Calculated properties

aqueous half-reaction [Fe(C2H5NO2)(OH)(H2O)4]²⁺ + e⁻ ⇌ [Fe(C2H4NO2)(H2O)4]⁺ + H2O, ligand, in any protonation state: glycinate by PBE0-D3(BJ)/SMD//B3LYP-D4 with no outer waters and a literature proton hydration energy (remark: the same calculation in ωB97M-V/SMD missed its lab check; the method's mean absolute error on like measurements is 0.38 V) => standard reduction potential E° versus the standard hydrogen electrode 0.93 V
aqueous half-reaction [CeCl2(H2O)6]²⁺ + H2O + e⁻ ⇌ [CeCl2(H2O)7]⁺ by r2SCAN-D4/SMD//B3LYP-D4 with no outer waters and a literature proton hydration energy (remark: the same calculation in ωB97M-V/SMD missed its lab check; the method's mean absolute error on like measurements is 0.26 V; Ce's f orbital was held fixed, which can move it by several kJ/mol) => standard reduction potential E° versus the standard hydrogen electrode 1.09 V
aqueous half-reaction [Ce(C2H5NO2)(OH)(H2O)5]³⁺ + H2O + e⁻ ⇌ [Ce(C2H4NO2)(H2O)7]²⁺, ligand, in any protonation state: glycinate by ωB97M-V/SMD//B3LYP-D4 with 12 explicit outer waters (remark: the method's mean absolute error on like measurements is 0.19 V) => standard reduction potential E° versus the standard hydrogen electrode 1.72 V
the aqueous half-reaction [MoO4]²⁻ + 2 H2O + H⁺ + e⁻ ⇌ [MoO(OH)5]²⁻ by ωB97M-V/SMD//B3LYP-D4 with 12 explicit outer waters (remark: the method's mean absolute error on like measurements is 0.19 V) => standard reduction potential E° versus the standard hydrogen electrode -0.42 V
aqueous half-reaction [Cu(CO3)(H2O)4] + e⁻ ⇌ [Cu(CO3)(H2O)2]⁻ + 2 H2O, ligand, in any protonation state: carbonate by r2SCAN-D4/SMD//B3LYP-D4 with no outer waters and a literature proton hydration energy (remark: the same calculation in ωB97M-V/SMD missed its lab check; the method's mean absolute error on like measurements is 0.26 V) => standard reduction potential E° versus the standard hydrogen electrode -0.34 V
aqueous [CoCl2(H2O)4]⁺/[CoCl2(H2O)4] redox couple by r2SCAN-D4/SMD//B3LYP-D4 with 12 explicit outer waters (remark: the method's mean absolute error on like measurements is 0.30 V) => standard reduction potential E° versus the standard hydrogen electrode 1.08 V
the aqueous half-reaction [Ti(OH)(H2O)5]³⁺ + H⁺ + e⁻ ⇌ [Ti(H2O)6]³⁺ by ωB97M-V/SMD//B3LYP-D4 with no outer waters (remark: this method missed its lab check; the method's mean absolute error on like measurements is 0.49 V) => standard reduction potential E° versus the standard hydrogen electrode 1.02 V
the aqueous half-reaction [RuF(H2O)5]³⁺ + e⁻ ⇌ [RuF(H2O)5]²⁺ by PBE0-D3(BJ)/SMD//B3LYP-D4 with 12 explicit outer waters (remark: the method's mean absolute error on like measurements is 0.19 V) => standard reduction potential E° versus the standard hydrogen electrode 1.21 V